According to ωB97M-V/SMD//B3LYP-D4, Si–Si bond rupture in aqueous medium with HF as the etching species (silicon represented by the cluster SiF3–SiH2SiH3) (associative attack at 1 molar etchant, with 3 more water molecules included explicitly) (remark: this method missed its lab check) has a ΔG(separated reactants → reactant complex) at 25 °C of 20.4 kJ mol⁻¹, a ΔG‡(TS1) relative to separated reactants (Si–F formation + 2 H transfers, 25 °C) of 23.8 kJ mol⁻¹, a free energy of the adduct intermediate relative to the isolated reactants at 25 °C of 2.4 kJ mol⁻¹, a TS2 free energy referenced to the infinitely separated reactants (Si–Si bond rupture and H transfer, 25 °C) of 92.3 kJ mol⁻¹ and a Gibbs free energy of the product complex relative to the separated reactants at 25 °C of -105.7 kJ mol⁻¹.
At the r²SCAN-D4/SMD//B3LYP-D4 level, the aqueous cleavage of the Si-C bond of SiH-CH2 at a corner of the cage Si4(CH2)6, whose other corners bear H (a cluster model of SiC) by water (+3 explicit H2O, pure H2O, associative) (remark: this method missed its lab check) shows a ΔG(separated reactants → reactant complex) at 25 °C of 21.3 kJ mol⁻¹, a free energy of the adduct intermediate relative to the isolated reactants at 25 °C of 170.3 kJ mol⁻¹, a Gibbs energy at 25 °C of the second transition state, where the Si–C bond is cleaved and hydrogen is transferred, referenced to infinitely separated reactants of 208.7 kJ mol⁻¹ and a Gibbs free energy of the product complex relative to the separated reactants at 25 °C of -50.8 kJ mol⁻¹.
At the PBE0-D3(BJ)/SMD//B3LYP-D4 level, aqueous Hf–N bond cleavage by H2O2 (O–O bond intact) in the Hf(OH)3-NH2 cluster model of an oxidized hafnium nitride surface (3 additional explicit waters, etchant concentration 1 mol/L, via initial coordination of the entering group to the metal) (remark: this method missed its lab check; includes the metal's uptake of water; the metal may hold too few waters) shows a ΔG(separated reactants → reactant complex) at 25 °C of -112.7 kJ mol⁻¹, a ΔG of TS1 for Hf-O bond formation at 25 °C with respect to the separate reactants of -72.0 kJ mol⁻¹, a free-energy difference at 25 °C (first intermediate, with the bond intact and a non-water entering group attached to the metal, minus separated reactants) of -97.8 kJ mol⁻¹, a G_rel of the 2nd TS (2 H transfers, T = 25 °C, zero at isolated reactants) of -79.8 kJ mol⁻¹, a ΔG of the second intermediate vs. separated reactants (bond intact, new ligand other than H2O on the metal, 25 °C) of -112.5 kJ mol⁻¹ and a TS3 Gibbs energy vs. free reactants (2 H transfers, 25 °C) of -102.1 kJ mol⁻¹.
At the PBE0-D3(BJ)/SMD//B3LYP-D4 level, the aqueous oxidation of the Si-Si bond of SiH(SiH3)2-SiH3 (a cluster model of silicon) by H2O2 (4 further explicit waters, etchant at 1 mol/L, multistep oxidation) (remark: this method missed its lab check) shows a ΔG(separated reactants → reactant complex) at 25 °C of 31.7 kJ mol⁻¹, a Gibbs energy of the uncleaved intermediate referenced to infinitely separated reactants at 25 °C of 96.1 kJ mol⁻¹, a Gibbs energy at 25 °C of the 2nd TS (forming bond Si–O, breaking bonds Si–Si and O–O, 2 hydrogen transfers) minus that of the separated reactants of 120.0 kJ mol⁻¹ and a Gibbs free energy of the product complex relative to the separated reactants at 25 °C of -429.0 kJ mol⁻¹.
According to r²SCAN-D4/SMD//B3LYP-D4, Ga-P bond breaking by HF(aq) in GaP modeled as a Ga(OH)2(H2O)-PH2 cluster (3 extra explicit H2O, [etchant] = 1 M, direct route, no adduct) (remark: this method missed its lab check; includes the metal's uptake of water; the metal may hold too few waters) has a ΔG(separated reactants → reactant complex) at 25 °C of -22.1 kJ mol⁻¹, a Gibbs free energy change from the isolated reactants to the first transition state, which involves hydrogen transfer, at 25 °C of 23.5 kJ mol⁻¹, a free energy of the intermediate with respect to the isolated reactants at 25 °C (bond unbroken, no new group on the metal center except water) of -3.2 kJ mol⁻¹, a Gibbs energy of the second transition state relative to the separated reactants (Ga-F forms, Ga-P breaks and H transfer, 25 °C) of 24.6 kJ/mol and a Gibbs free energy of the product complex relative to the separated reactants at 25 °C of -35.0 kJ mol⁻¹.
According to r²SCAN-D4/SMD//B3LYP-D4, Si-Si scission by F⁻(aq) (Si model cluster: Si(OH)3-SiH2SiH3) (associative attack at 1 molar etchant, with 3 more water molecules included explicitly) (remark: this method missed its lab check) has a ΔG(separated reactants → reactant complex) at 25 °C of 2.8 kJ mol⁻¹, a ΔG of TS1 for Si-F bond formation at 25 °C with respect to the separate reactants of 36.1 kJ mol⁻¹, a ΔG for forming the first intermediate, an adduct, from the separate reactants at 25 °C of 19.8 kJ mol⁻¹, a Gibbs energy change from the separated reactants to transition state 2 (Si–Si bond scission) at 25 °C of 34.9 kJ mol⁻¹, a Gibbs free energy of the second intermediate (bond cleaved, new group on the central atom) relative to the separated reactants at 25 °C of 5.7 kJ mol⁻¹ and a ΔG‡ for H transfer via TS3 measured from the separated reactants at 25 °C of 3.3 kJ mol⁻¹.
At the PBE0-D3(BJ)/SMD//B3LYP-D4 level, aqueous H3PO4 etching of the Hf–O bond of Hf(OH)3-OZr(OH)3 (cluster model of doped/mixed HfO2) (3 additional explicit waters, etchant concentration 1 mol/L, via initial coordination of the entering group to the metal) (remark: this method missed its lab check; includes the metal's uptake of water; the metal may hold too few waters; forms with a further bridge, which can be much lower, were left out) shows a ΔG(separated reactants → reactant complex) at 25 °C of -81.7 kJ mol⁻¹, a ΔG of TS1 for Hf-O bond formation at 25 °C with respect to the separate reactants of -72.8 kJ mol⁻¹, a free-energy difference at 25 °C (first intermediate, with the bond intact and a non-water entering group attached to the metal, minus separated reactants) of -122.5 kJ mol⁻¹, a ΔG of the second intermediate vs. separated reactants (bond intact, new ligand other than H2O on the metal, 25 °C) of -89.1 kJ mol⁻¹, a ΔG(TS3, Hf–O cleavage) vs. separated reactants at 25 °C of -73.9 kJ mol⁻¹ and a Gibbs free energy of the product complex relative to the separated reactants at 25 °C of -100.4 kJ mol⁻¹.
At the r²SCAN-D4/SMD//B3LYP-D4 level, Si–Si bond oxidation in Si(OH)3-SiH2F (Si cluster model) by aqueous HO2⁻ (3 extra explicit H2O, [etchant] = 1 M, multistep oxidation pathway) (remark: this method missed its lab check) shows a ΔG(separated reactants → reactant complex) at 25 °C of -22.3 kJ mol⁻¹, a Gibbs energy of activation for TS1 measured from the separated reactants (Si-O formation and H transfer, 25 °C) of -18.2 kJ mol⁻¹, a Gibbs energy of the uncleaved intermediate referenced to infinitely separated reactants at 25 °C of -45.3 kJ mol⁻¹, a Gibbs energy at 25 °C of the 2nd TS (forming bond Si–O, breaking bonds Si–Si and O–O, 3 hydrogen transfers) minus that of the separated reactants of -39.1 kJ mol⁻¹ and a Gibbs free energy of the product complex relative to the separated reactants at 25 °C of -605.5 kJ mol⁻¹.
According to r²SCAN-D4/SMD//B3LYP-D4, the aqueous cleavage of the Si-O bond of Si(OH)3-OAs(OH)2 (a cluster model of arsenic-doped oxide) by HF2⁻ with NH4⁺ (1 M pre-complexed etchant, +3 explicit H2O, associative route) (remark: this method missed its lab check) has a ΔG(separated reactants → reactant complex) at 25 °C of 2.8 kJ mol⁻¹, a ΔG of TS1 for Si-F bond formation at 25 °C with respect to the separate reactants of 30.8 kJ mol⁻¹, a ΔG for forming the first intermediate, an adduct, from the separate reactants at 25 °C of 15.7 kJ mol⁻¹, a relative Gibbs energy of TS2 (hydrogen transfer, 25 °C, separated reactants as zero) of 24.7 kJ mol⁻¹, a free energy of intermediate 2 (an adduct) with respect to the isolated reactants at 25 °C of 28.4 kJ mol⁻¹ and a Gibbs free energy of the product complex relative to the separated reactants at 25 °C of -12.1 kJ mol⁻¹.
According to LC-ωPBE-D3(BJ)/SMD//B3LYP-D4, the aqueous cleavage of the Zr-O bond of Zr(OH)3-OZr(OH)3 (a cluster model of ZrO2) by HF (4 further explicit waters, etchant at 1 mol/L, a path on which the metal first binds the new group) (remark: this method missed its lab check; includes the metal's uptake of water; the metal may hold too few waters; forms with a further bridge, which can be much lower, were left out) has a ΔG(separated reactants → reactant complex) at 25 °C of -88.7 kJ mol⁻¹, a ΔG of TS1 for Zr-F bond formation at 25 °C with respect to the separate reactants of -55.7 kJ mol⁻¹, a free-energy difference at 25 °C (first intermediate, with the bond intact and a non-water entering group attached to the metal, minus separated reactants) of -120.2 kJ mol⁻¹, a G_rel of the 2nd TS (2 H transfers, T = 25 °C, zero at isolated reactants) of -97.0 kJ mol⁻¹, a ΔG of the second intermediate vs. separated reactants (bond intact, new ligand other than H2O on the metal, 25 °C) of -134.1 kJ mol⁻¹ and a TS3 Gibbs energy vs. free reactants (2 H transfers, 25 °C) of -83.8 kJ mol⁻¹.
At the LC-ωPBE-D3(BJ)/SMD//B3LYP-D4 level, Si-O bond breaking by HF(aq) in SiO2 modeled as a Si(OH)3-OSi(OH)3 cluster (associative attack at 1 molar etchant, with 4 more water molecules included explicitly) (remark: this method missed its lab check) shows a ΔG(separated reactants → reactant complex) at 25 °C of 19.1 kJ mol⁻¹, a ΔG of TS1 for Si-F bond formation at 25 °C with respect to the separate reactants of 60.0 kJ mol⁻¹, a ΔG for forming the first intermediate, an adduct, from the separate reactants at 25 °C of 29.4 kJ mol⁻¹, a relative Gibbs energy of TS2 (hydrogen transfer, 25 °C, separated reactants as zero) of 37.2 kJ mol⁻¹, a free energy of intermediate 2 (an adduct) with respect to the isolated reactants at 25 °C of 38.5 kJ mol⁻¹ and a ΔG(TS3, Si–O cleavage) vs. separated reactants at 25 °C of 43.8 kJ mol⁻¹.
According to ωB97M-V/C-PCM//B3LYP-D4, oxidation by aqueous ClO⁻ of the Si–H bond in silicon modeled as a Si(SiH3)(OH)2–H cluster (3 extra explicit H2O, [etchant] = 1 M, multistep oxidation pathway) (remark: this method missed its lab check) has a ΔG(separated reactants → reactant complex) at 25 °C of 7.7 kJ mol⁻¹, a ΔG of TS1 for Si-O bond formation at 25 °C with respect to the separate reactants of 28.2 kJ mol⁻¹, a free energy of the adduct intermediate relative to the isolated reactants at 25 °C of 21.7 kJ mol⁻¹, a G(TS2) − G(separated reactants), H–O forming, Si–H breaking, O–Cl breaking, 25 °C of 61.3 kJ mol⁻¹ and a Gibbs free energy of the product complex relative to the separated reactants at 25 °C of -431.9 kJ mol⁻¹.
According to r²SCAN-D4/SMD//B3LYP-D4, the aqueous oxidation of the Si-H bond of SiH(GeH3)2-H (a SiGe cluster model) by H2O2 with HF (3 extra explicit H2O, preassociated etchant at 1 mol/L, multistep oxidation) (remark: this method missed its lab check) has a ΔG(separated reactants → reactant complex) at 25 °C of 27.0 kJ mol⁻¹, a Gibbs energy of activation for TS1 measured from the separated reactants (Si-O formation and H transfer, 25 °C) of 129.7 kJ mol⁻¹, a free energy of the adduct intermediate relative to the isolated reactants at 25 °C of 95.3 kJ mol⁻¹, a Gibbs free energy of TS2 (H–O bond formation, Si–H and O–O bond cleavage) relative to the separated reactants at 25 °C of 101.3 kJ mol⁻¹ and a Gibbs free energy of the product complex relative to the separated reactants at 25 °C of -390.2 kJ mol⁻¹.
At the ωB97M-V/SMD//B3LYP-D4 level, the reaction of the HF2⁻ anion with Ti(OH)3–OTi(OH)3 (model compound for TiO2) that cleaves the Ti–O linkage in water (6 additional explicit waters, etchant concentration 1 mol/L, via initial coordination of the entering group to the metal) (remark: this method missed its lab check; includes the metal's uptake of water; the metal may hold too few waters; forms with a further bridge, which can be much lower, were left out) shows a ΔG(separated reactants → reactant complex) at 25 °C of -9.8 kJ mol⁻¹, a ΔG of TS1 for Ti-F bond formation at 25 °C with respect to the separate reactants of -4.6 kJ mol⁻¹, a free-energy difference at 25 °C (first intermediate, with the bond intact and a non-water entering group attached to the metal, minus separated reactants) of -34.5 kJ mol⁻¹, a Gibbs free energy change ΔG on going from the separated reactants to the second TS (Ti–F bond formation) at 25 °C of -15.0 kJ mol⁻¹, a ΔG of the second intermediate vs. separated reactants (bond intact, new ligand other than H2O on the metal, 25 °C) of -58.9 kJ mol⁻¹ and a ΔG(TS3, Ti–O cleavage) vs. separated reactants at 25 °C of -25.7 kJ mol⁻¹.
At the r²SCAN-D4/SMD//B3LYP-D4 level, NH4⁺-assisted Si–N cleavage by aqueous HF2⁻ in the Si(CH3)2(NH2)-NHSiH3 model of SiCN (1 M pre-complexed etchant, +3 explicit H2O, associative route) (remark: this method missed its lab check) shows a ΔG(separated reactants → reactant complex) at 25 °C of -1.0 kJ mol⁻¹, a ΔG of TS1 for Si-F bond formation at 25 °C with respect to the separate reactants of 23.7 kJ mol⁻¹, a ΔG for forming the first intermediate, an adduct, from the separate reactants at 25 °C of -19.7 kJ mol⁻¹, a free energy of intermediate 2 (an adduct) with respect to the isolated reactants at 25 °C of 11.8 kJ mol⁻¹, a ΔG(TS3, Si–N cleavage) vs. separated reactants at 25 °C of 14.9 kJ mol⁻¹ and a Gibbs free energy of the product complex relative to the separated reactants at 25 °C of -18.7 kJ mol⁻¹.
At the PBE0-D3(BJ)/SMD//B3LYP-D4 level, the reaction of the HF2⁻ anion with WO2(OH)–OWO2OH (model compound for WO3) that cleaves the W–O linkage in water (1 more explicit water molecule(s), etchant 1 M, mechanism in which the metal first takes up the new group) (remark: this method missed its lab check; includes the metal's uptake of water; the metal may hold too few waters; with so few waters the separated reactants lie too high, so the etchant seems too reactive; forms with a further bridge, which can be much lower, were left out) shows a ΔG(separated reactants → reactant complex) at 25 °C of -19.5 kJ mol⁻¹, a free-energy difference at 25 °C (first intermediate, with the bond intact and a non-water entering group attached to the metal, minus separated reactants) of -52.0 kJ mol⁻¹, a Gibbs free energy ΔG at 25 °C of the second transition state, in which the W–F bond forms and hydrogen is transferred, referenced to infinitely separated reactants of -14.2 kJ mol⁻¹, a ΔG of the second intermediate vs. separated reactants (bond intact, new ligand other than H2O on the metal, 25 °C) of -64.4 kJ mol⁻¹, a ΔG(TS3, W–O cleavage) vs. separated reactants at 25 °C of -40.3 kJ mol⁻¹ and a Gibbs free energy of the product complex relative to the separated reactants at 25 °C of -52.5 kJ mol⁻¹.
According to ωB97M-V/C-PCM//B3LYP-D4, H3O⁺-mediated Ta–O bond hydrolysis in TaO(OH)2–OTaO(OH)2 (Ta2O5 cluster model) in aqueous solution (with 2 extra water molecules treated explicitly, 1 mol L⁻¹ etchant, via hydrolysis) (remark: this method missed its lab check; includes the metal's uptake of water; the metal may hold too few waters; forms with a further bridge, which can be much lower, were left out) has a ΔG(separated reactants → reactant complex) at 25 °C of -131.7 kJ mol⁻¹.
At the ωB97M-V/SMD//B3LYP-D4 level, H2O2-mediated oxidation of the Si–Si bond of Si(OH)3-Si(SiH3)2GeH3 (a molecular model of SiGe) in water (3 extra explicit H2O, [etchant] = 1 M, multistep oxidation pathway) (remark: this method missed its lab check) shows a ΔG(separated reactants → reactant complex) at 25 °C of 15.0 kJ mol⁻¹, a free energy of the adduct intermediate relative to the isolated reactants at 25 °C of 69.7 kJ mol⁻¹, a Gibbs free energy change from the separate reactants to transition state 2 (Si–O bond formation, Si–Si and O–O bond rupture, H transfer) at 25 °C of 104.9 kJ mol⁻¹ and a Gibbs free energy of the product complex relative to the separated reactants at 25 °C of -500.1 kJ mol⁻¹.
At the PBE0-D3(BJ)/SMD//B3LYP-D4 level, the aqueous cleavage of the Si-Si bond of SiH2(NH2)-SiH3 (a cluster model of silicon-rich nitride) by water (+3 explicit H2O, pure H2O, associative) (remark: this method missed its lab check) shows a ΔG(separated reactants → reactant complex) at 25 °C of 11.6 kJ mol⁻¹, a ΔG‡(TS1) relative to separated reactants (Si–O formation + 4 H transfers, 25 °C) of 65.8 kJ mol⁻¹, a ΔG for forming the first intermediate, an adduct, from the separate reactants at 25 °C of -8.4 kJ mol⁻¹, a Gibbs energy change from the separated reactants to transition state 2 (Si–Si bond scission) at 25 °C of 62.9 kJ mol⁻¹, a Gibbs free energy of the second intermediate (bond cleaved, new group on the central atom) relative to the separated reactants at 25 °C of 48.2 kJ mol⁻¹ and a Gibbs free energy of the product complex relative to the separated reactants at 25 °C of -87.9 kJ mol⁻¹.
At the PBE0-D3(BJ)/SMD//B3LYP-D4 level, the aqueous-phase hydrolysis of the Ge-Si linkage by water in the Ge(SiH3)(OH)F-SiH3 cluster representing SiGe (+3 explicit H2O, pure H2O, associative) (remark: this method missed its lab check) shows a ΔG(separated reactants → reactant complex) at 25 °C of 10.9 kJ mol⁻¹, a ΔG for forming the first intermediate, an adduct, from the separate reactants at 25 °C of 60.5 kJ mol⁻¹, a Gibbs free energy of TS2 (Ge–Si bond cleavage) relative to the separated reactants at 25 °C of 150.5 kJ mol⁻¹, a Gibbs free energy of the second intermediate (bond cleaved, new group on the central atom) relative to the separated reactants at 25 °C of 145.5 kJ mol⁻¹ and a Gibbs free energy of the product complex relative to the separated reactants at 25 °C of 2.2 kJ mol⁻¹.
At the ωB97M-V/C-PCM//B3LYP-D4 level, Ge-H bond cleavage in Ge(GeH3)(SiH3)2-H (SiGe cluster model) by aqueous OH⁻ (3 extra explicit H2O, [etchant] = 1 M, direct route, no adduct) (remark: this method missed its lab check) shows a ΔG(separated reactants → reactant complex) at 25 °C of 44.7 kJ mol⁻¹, a free energy barrier measured from the isolated reactants at 25 °C for forming Ge–O and breaking Ge–H with H transfer of 142.1 kJ mol⁻¹ and a Gibbs free energy of the product complex relative to the separated reactants at 25 °C of 27.3 kJ mol⁻¹.
According to r²SCAN-D4/SMD//B3LYP-D4, the cleavage of the Si–N bond in the silicon nitride model cluster Si(NHSiH3)(NH2)2-NHSiH3 by aqueous OH⁻ in the presence of N(CH3)4⁺ (1 M pre-complexed etchant, +3 explicit H2O, associative route) (remark: this method missed its lab check) has a ΔG(separated reactants → reactant complex) at 25 °C of 20.5 kJ mol⁻¹, a ΔG of TS1 for Si-O bond formation at 25 °C with respect to the separate reactants of 49.5 kJ mol⁻¹, a ΔG for forming the first intermediate, an adduct, from the separate reactants at 25 °C of 24.5 kJ mol⁻¹, a relative Gibbs energy of TS2 (hydrogen transfer, 25 °C, separated reactants as zero) of 46.2 kJ mol⁻¹, a free energy of intermediate 2 (an adduct) with respect to the isolated reactants at 25 °C of 49.0 kJ mol⁻¹ and a ΔG(INT3, adduct) vs. separated reactants at 25 °C of 45.5 kJ mol⁻¹.
At the LC-ωPBE-D3(BJ)/SMD//B3LYP-D4 level, the aqueous cleavage of the Si-O bond of SiF3-OGa(OH)2(H2O) (a cluster model of a silicate of Ga) by acid hydrolysis with H3O⁺ (3 further explicit waters, etchant at 1 mol/L, associative path) (remark: this method missed its lab check; includes the metal's uptake of water; the metal may hold too few waters; forms with a further bridge, which can be much lower, were left out) shows a ΔG(separated reactants → reactant complex) at 25 °C of -10.6 kJ mol⁻¹, a ΔG of TS1 for Si-O bond formation at 25 °C with respect to the separate reactants of 24.6 kJ mol⁻¹, a ΔG for forming the first intermediate, an adduct, from the separate reactants at 25 °C of 12.6 kJ mol⁻¹, a free energy of intermediate 2 (an adduct) with respect to the isolated reactants at 25 °C of -2.0 kJ mol⁻¹, a TS3 Gibbs energy vs. free reactants (2 H transfers, 25 °C) of 20.6 kJ mol⁻¹ and a ΔG(INT3, adduct) vs. separated reactants at 25 °C of 3.6 kJ mol⁻¹.
According to PBE0-D3(BJ)/SMD//B3LYP-D4, the aqueous oxidation of the Si-Si bond of SiF3-SiH2PH2 (a cluster model of phosphorus-doped silicon) by H2O2 (3 extra explicit H2O, [etchant] = 1 M, multistep oxidation pathway) (remark: this method missed its lab check) has a ΔG(separated reactants → reactant complex) at 25 °C of 27.7 kJ mol⁻¹, a ΔG of TS1 for Si-O bond formation at 25 °C with respect to the separate reactants of 37.6 kJ mol⁻¹, a ΔG for forming the first intermediate, an adduct, from the separate reactants at 25 °C of 32.4 kJ mol⁻¹, a free energy of intermediate 2 (an adduct) with respect to the isolated reactants at 25 °C of 29.9 kJ mol⁻¹, a TS3 Gibbs energy relative to the separated reactants at 25 °C (Si-O formation, Si-Si rupture, O-O rupture, H transfer) of 41.9 kJ mol⁻¹ and a Gibbs free energy of the product complex relative to the separated reactants at 25 °C of -503.3 kJ mol⁻¹.
At the ωB97M-V/C-PCM//B3LYP-D4 level, Ge–Si bond oxidation by aqueous H2O2/NH3 in the GeH2(OH)-SiH3 cluster model of SiGe (3 extra explicit H2O, preassociated etchant at 1 mol/L, multistep oxidation) (remark: this method missed its lab check) shows a ΔG(separated reactants → reactant complex) at 25 °C of 22.2 kJ mol⁻¹, a ΔG of TS1 for Si-O bond formation at 25 °C with respect to the separate reactants of 57.6 kJ mol⁻¹, a Gibbs energy of the uncleaved intermediate referenced to infinitely separated reactants at 25 °C of 40.1 kJ mol⁻¹, a Gibbs energy of the second transition state relative to the separated reactants (Ge-O forms, Ge-Si breaks, O-O breaks and 2 H transfers, 25 °C) of 64.5 kJ/mol and a Gibbs free energy of the product complex relative to the separated reactants at 25 °C of -421.1 kJ mol⁻¹.
At the PBE0-D3(BJ)/SMD//B3LYP-D4 level, silicon–hydrogen bond scission in SiF3-H on reaction with NH2O⁻ under aqueous conditions (associative attack at 1 molar etchant, with 3 more water molecules included explicitly) (remark: this method missed its lab check) shows a ΔG(separated reactants → reactant complex) at 25 °C of 37.8 kJ mol⁻¹, a ΔG for forming the first intermediate, an adduct, from the separate reactants at 25 °C of -65.6 kJ mol⁻¹, a Gibbs free energy change ΔG on going from the separated reactants to the second TS (Si–O bond formation) at 25 °C of -46.1 kJ mol⁻¹, a free energy of intermediate 2 (an adduct) with respect to the isolated reactants at 25 °C of -44.7 kJ mol⁻¹, a ΔG‡ for H transfer via TS3 measured from the separated reactants at 25 °C of -45.7 kJ mol⁻¹ and a ΔG(INT3, adduct) vs. separated reactants at 25 °C of -61.2 kJ mol⁻¹.
At the ωB97M-V/SMD//B3LYP-D4 level, the aqueous Si(SiH3)2(OH)-H + NH2O⁻ reaction (Si-H cleavage, Si cluster model) (associative attack at 1 molar etchant, with 3 more water molecules included explicitly) (remark: this method missed its lab check) shows a ΔG(separated reactants → reactant complex) at 25 °C of -19.6 kJ mol⁻¹, a Gibbs energy of activation for TS1 measured from the separated reactants (Si-O formation and H transfer, 25 °C) of 8.9 kJ mol⁻¹, a free energy of the adduct intermediate relative to the isolated reactants at 25 °C of -15.1 kJ mol⁻¹, a ΔG‡ of TS2 measured from the separated reactants at 25 °C (Si–H scission and 2 H transfers) of 34.3 kJ mol⁻¹ and a Gibbs free energy of the product complex relative to the separated reactants at 25 °C of -88.0 kJ mol⁻¹.
At the PBE0-D3(BJ)/SMD//B3LYP-D4 level, H3O⁺-mediated Si–O bond hydrolysis in Si(OSiH3)(OH)2–OSiH3 (SiO2 cluster model) in aqueous solution (associative attack at 1 molar etchant, with 2 more water molecules included explicitly) (remark: this method missed its lab check; probably too high, as the hydronium must stay beside the bond) shows a ΔG(separated reactants → reactant complex) at 25 °C of 19.3 kJ mol⁻¹, a Gibbs energy of activation for TS1 measured from the separated reactants (Si-O formation and H transfer, 25 °C) of 83.8 kJ mol⁻¹, a free energy of the adduct intermediate relative to the isolated reactants at 25 °C of 75.2 kJ mol⁻¹, a relative Gibbs energy of TS2 (Si-O cleavage and H transfer, 25 °C, separated reactants = 0) of 86.5 kJ mol⁻¹ and a Gibbs free energy of the product complex relative to the separated reactants at 25 °C of 39.7 kJ mol⁻¹.
At the PBE0-D3(BJ)/SMD//B3LYP-D4 level, the aqueous cleavage of the Si-O bond of Si(OH)3-OSi(OH)2F (a cluster model of SiO2) by water (helped by H3PO4) (3 further explicit waters, etchant at 1 mol/L, associative path) (remark: this method missed its lab check) shows a ΔG(separated reactants → reactant complex) at 25 °C of -6.3 kJ mol⁻¹, a ΔG of TS1 for Si-O bond formation at 25 °C with respect to the separate reactants of 55.9 kJ mol⁻¹, a free energy of the adduct intermediate relative to the isolated reactants at 25 °C of 51.6 kJ mol⁻¹, a Gibbs energy change from the separated reactants to transition state 2 (Si–O bond scission accompanied by 2 hydrogen transfers) at 25 °C of 63.4 kJ mol⁻¹ and a Gibbs free energy of the product complex relative to the separated reactants at 25 °C of 13.8 kJ mol⁻¹.
According to PBE0-D3(BJ)/SMD//B3LYP-D4, the oxidation by CH3C(O)OOH(aq) of the Si-C bond of the Si(OH)F2-CH3 cluster, a model of low-k organosilicate (3 extra explicit H2O, [etchant] = 1 M, multistep oxidation pathway) (remark: this method missed its lab check) has a ΔG(separated reactants → reactant complex) at 25 °C of 19.3 kJ mol⁻¹, a Gibbs energy of the first transition state relative to the separated reactants (2 Si-O bonds form and 3 H transfers, 25 °C) of 98.1 kJ/mol, a free energy of the adduct intermediate relative to the isolated reactants at 25 °C of 57.5 kJ mol⁻¹, a Gibbs energy of the second transition state relative to the separated reactants (C-O forms, Si-C breaks and O-O breaks, 25 °C) of 120.8 kJ/mol and a Gibbs free energy of the product complex relative to the separated reactants at 25 °C of -314.6 kJ mol⁻¹.
According to ωB97M-V/SMD//B3LYP-D4, the reaction in which water breaks the Si-F bond of aqueous Si(OH)3-F (cluster-continuum, 1 added explicit waters, pure H2O, addition–elimination via an adduct) (remark: this method missed its lab check) has a ΔG(separated reactants → reactant complex) at 25 °C of 9.9 kJ mol⁻¹, a free energy of the adduct intermediate relative to the isolated reactants at 25 °C of 35.4 kJ mol⁻¹, a Gibbs energy change from the separated reactants to transition state 2 (Si–F bond scission accompanied by 2 hydrogen transfers) at 25 °C of 95.4 kJ mol⁻¹ and a Gibbs free energy of the product complex relative to the separated reactants at 25 °C of 38.5 kJ mol⁻¹.
According to ωB97M-V/SMD//B3LYP-D4, SiGe oxide etching by HF2⁻(aq) (cluster Ge(OH)F2-OSiH3, Ge-O bond broken) (associative attack at 1 molar etchant, with 3 more water molecules included explicitly) (remark: this method missed its lab check) has a ΔG(separated reactants → reactant complex) at 25 °C of 21.0 kJ mol⁻¹, a ΔG for forming the first intermediate, an adduct, from the separate reactants at 25 °C of -33.5 kJ mol⁻¹, a Gibbs free energy ΔG at 25 °C of the second transition state, in which the Ge–F bond forms and hydrogen is transferred, referenced to infinitely separated reactants of -16.2 kJ mol⁻¹, a free energy of intermediate 2 (an adduct) with respect to the isolated reactants at 25 °C of -40.8 kJ mol⁻¹, a ΔG(INT3, adduct) vs. separated reactants at 25 °C of -50.6 kJ mol⁻¹ and a TS4 Gibbs energy ΔG referenced to the separate reactants at 25 °C (Ge–O bond rupture) of -21.0 kJ mol⁻¹.